First-principles data

a collision-limit estimate on ωB97M-V//PBE0-D3(BJ) gives the gas-phase reaction YCp3(AsH3) → YCp3 + AsH3 (remark: not checked against measurements; at the collision or kT/h limit) a log10 of an upper bound on the high-pressure rate constant in s⁻¹ (200 °C) of 13.0.
a collision-limit estimate on ωB97M-V//PBE0-D3(BJ) gives the gas-phase reaction As(SiH3)3 → As(SiH3)2 + SiH3 (remark: not checked against measurements) a log10 of an upper bound on the high-pressure rate constant in s⁻¹ (200 °C) of -12.4, a log10 of an upper bound on the high-pressure rate constant in s⁻¹ (300 °C) of -7.0 and a log10 of an upper bound on the high-pressure rate constant in s⁻¹ (400 °C) of -3.2.
a collision-limit estimate on PBE0-D3(BJ) gives the gas-phase reaction GeCl2(PMe3) → GeCl2 + PMe3 (remark: not checked against measurements) a log10 of an upper bound on the high-pressure rate constant in s⁻¹ (200 °C) of 4.8, a log10 of an upper bound on the high-pressure rate constant in s⁻¹ (300 °C) of 7.1 and a log10 of an upper bound on the high-pressure rate constant in s⁻¹ (400 °C) of 8.7.
a collision-limit estimate on PBE0-D3(BJ) gives the gas-phase reaction Zr(nPr)(NMe2)3 → Zr(NMe2)3 + nPr (remark: not checked against measurements) a log10 of an upper bound on the high-pressure rate constant in s⁻¹ (200 °C) of -10.7, a log10 of an upper bound on the high-pressure rate constant in s⁻¹ (300 °C) of -5.3 and a log10 of an upper bound on the high-pressure rate constant in s⁻¹ (400 °C) of -1.6.
a collision-limit estimate on PBE0-D3(BJ) gives the gas-phase reaction IrBr4 → IrBr3 + Br (remark: not checked against measurements; a ground state's spin is unsure) a log10 of an upper bound on the high-pressure rate constant in s⁻¹ (200 °C) of -4.0, a log10 of an upper bound on the high-pressure rate constant in s⁻¹ (300 °C) of -0.4 and a log10 of an upper bound on the high-pressure rate constant in s⁻¹ (400 °C) of 2.2.
a collision-limit estimate on PBE0-D3(BJ) gives the gas-phase reaction [Zn(SMe)2]2 → 2 Zn(SMe)2 (remark: not checked against measurements) a log10 of an upper bound on the high-pressure rate constant in s⁻¹ (200 °C) of 3.9, a log10 of an upper bound on the high-pressure rate constant in s⁻¹ (300 °C) of 6.5 and a log10 of an upper bound on the high-pressure rate constant in s⁻¹ (400 °C) of 8.4.
a collision-limit estimate on PBE0-D3(BJ) gives the gas-phase reaction SiH3(OEt) → SiH2(OEt) + H (remark: not checked against measurements) a log10 of an upper bound on the high-pressure rate constant in s⁻¹ (200 °C) of -23.3, a log10 of an upper bound on the high-pressure rate constant in s⁻¹ (300 °C) of -16.2 and a log10 of an upper bound on the high-pressure rate constant in s⁻¹ (400 °C) of -11.3.
a collision-limit estimate on ωB97M-V//PBE0-D3(BJ) gives the gas-phase reaction [SnMe2]2 → 2 SnMe2 (remark: not checked against measurements) a log10 of an upper bound on the high-pressure rate constant in s⁻¹ (200 °C) of 4.9, a log10 of an upper bound on the high-pressure rate constant in s⁻¹ (300 °C) of 7.2 and a log10 of an upper bound on the high-pressure rate constant in s⁻¹ (400 °C) of 8.7.
a collision-limit estimate on CCSD(T)//PBE0-D3(BJ) predicts that the gas-phase reaction AlCpCl2 → AlCpCl + Cl (remark: not checked against measurements) has a log10 of an upper bound on the high-pressure rate constant in s⁻¹ (200 °C) of -34.7, a log10 of an upper bound on the high-pressure rate constant in s⁻¹ (300 °C) of -25.7 and a log10 of an upper bound on the high-pressure rate constant in s⁻¹ (400 °C) of -19.4.
a collision-limit estimate on CCSD(T)//PBE0-D3(BJ) predicts that the gas-phase reaction BMe2(acac) → BMe(acac) + Me (acac: acetylacetonato) (remark: not checked against measurements) has a log10 of an upper bound on the high-pressure rate constant in s⁻¹ (200 °C) of -5.7, a log10 of an upper bound on the high-pressure rate constant in s⁻¹ (300 °C) of -1.5 and a log10 of an upper bound on the high-pressure rate constant in s⁻¹ (400 °C) of 1.5.
a collision-limit estimate on CCSD(T)//PBE0-D3(BJ) gives the gas-phase reaction MoCl4 → MoCl3 + Cl (remark: not checked against measurements) a log10 of an upper bound on the high-pressure rate constant in s⁻¹ (200 °C) of -18.1, a log10 of an upper bound on the high-pressure rate constant in s⁻¹ (300 °C) of -12.0 and a log10 of an upper bound on the high-pressure rate constant in s⁻¹ (400 °C) of -7.7.
a collision-limit estimate on r2SCAN-D4//PBE0-D3(BJ) gives the gas-phase reaction Pb(OiPr)2 → Pb(OiPr) + OiPr (remark: not checked against measurements) a log10 of an upper bound on the high-pressure rate constant in s⁻¹ (200 °C) of -10.0, a log10 of an upper bound on the high-pressure rate constant in s⁻¹ (300 °C) of -4.8 and a log10 of an upper bound on the high-pressure rate constant in s⁻¹ (400 °C) of -1.2.